Calculations on C$_{4}$H$_{8}$F$_{2}$O$_{6}$Pb$_{2}$S$_{2}$ (C2/c) with r2SCAN+rVV10 yield a bulk elastic modulus of 41 GPa. Calculations on NaNb2O4(AsO4) (P21/c) with r2SCAN yield an As–O nearest-neighbor distance of 1.67 Å, a Nb–O nearest-neighbor distance of 1.74 Å and a Na–O nearest-neighbor distance of 2.41 Å. With r2SCAN, we obtain for Al$_{12}$Pt$_{7}$Sr$_{2}$ (P-6) a mean Bader charge on strontium atoms of 1.37 e, a mean Bader charge on platinum atoms of -3.55 e and a mean Bader charge on aluminum atoms of 1.84 e. Calculations on Lu2Cu(SO4)2(TeO3)2 (P-1) with r2SCAN+U yield a number of 2p electrons per oxygen atom in filled states of 4.9 and an O 2p-band center vs. VBM (occupied states) of -2.83 eV. Calculations on RhTi$_{5}$ (Cmmm) with r2SCAN yield a Fermi-level DOS projected onto Ti 3d orbitals (per eV per Ti atom) of 0.80 and a Fermi-level DOS projected onto Rh 4d orbitals (per eV per Rh atom) of 0.25. Calculations on Lu$_{2}$Sr$_{3}$O$_{6}$ (I4/mmm) with r2SCAN shifted to the HSE06 gap yield a n(E ⊥ c) at 589 nm of 1.88 and a refractive index n$_{c}$ at 589 nm of 1.95. With r2SCAN, we obtain for Sn$_{3}$GaBa$_{4}$ (Pmm2) a spin polarization of the current of 2 %. With r2SCAN, we obtain for Ca5Pt2Au2 (Cmce) a plasma energy ħω_p of 2.84 eV, a square root of the mean-square Fermi velocity of 3.95 ×10⁵ m/s, a ρ$_{0}$ × λ of 26.7 ×10⁻¹⁶ Ω m², a plasma frequency along the direction where it is lowest of 2.74 eV, a largest principal plasma frequency of 2.97 eV and a figure of merit ρλ along the optimal transport axis of 24.3 ×10⁻¹⁶ Ω m². Calculations on BaPt3GaSi (Cmcm) with r2SCAN yield an unscreened plasma energy of the conduction electrons of 4.41 eV, a smallest eigenvalue of the unscreened plasma frequency tensor of 2.39 eV, a lowest plasmon frequency of 11.46 eV, an opaque-surface solar absorptance α$_{sol}$ of 47 %, a T$_{lum}$ (film thickness 10 nm) of 41 % and a hyperbolic window width of 0.00 eV. With r2SCAN, we obtain for InCuSc$_{2}$ (Fm-3m) a plasma energy ħω_p of 3.21 eV, a square root of the mean-square Fermi velocity of 3.72 ×10⁵ m/s and a ρ$_{0}$ × λ of 18.3 ×10⁻¹⁶ Ω m². With r2SCAN+rVV10, we obtain for GaK$_{2}$CsBr$_{4}$ (Cmcm) a conduction-band density-of-states effective mass of 3.6 m₀, a conduction band effective density of states N$_{c}$ at 300 K of 1.7e+20 cm^-3, a splitting between the lowest and second-lowest conduction bands of 0.00 eV, a hole eff. mass of 2.8 m₀, a density of states effective mass of holes of 8.2 m₀ and a N$_{v}$ at 300 K of 5.9e+20 cm^-3. With HSE06, we obtain for NpSr$_{2}$KO$_{5}$ (Immm) a computed smallest direct band-gap energy E$_{g}$,dir of 3.28 eV.